| Formula | Symmetry | Case | Method | Mean in-plane tensile surface stress [N/m] |
|---|---|---|---|---|
| Zr5AlSb3(10-10) slab | P63/mcm, #193 | Sb termination above Zr | DFT-r2SCAN | 2.3 |
| Ag3SnSe2S2(100) slab | C2, #5 | half a layer of Ag termination above Se | r²SCAN+rVV10 | 0.2 |
| Bi2TiO5(001) slab | Pnma, #62 | Bi termination above O and O | DFT-r2SCAN | 0.2 |
| SrFe2OS2(021) slab | Pmmn, #59 | S termination above FeO, S and Fe | DFT-r2SCAN | 0.1 |
| SrPtCuGa2(103) slab | P4/nmm, #129 | CuGa termination above Pt | DFT-r2SCAN | 0.8 |
| HfVGe(101) slab | I4/mmm, #139 | half a layer of V termination above Hf | DFT-r2SCAN | 0.7 |
| alpha-iron disilicide(001) slab | - | Si termination above Fe | DFT-r2SCAN | 3.7 |
| monoclinic tungsten(IV) oxide(100) slab | P21/c, #14 | O termination above W | r²SCAN+U | 5.4 |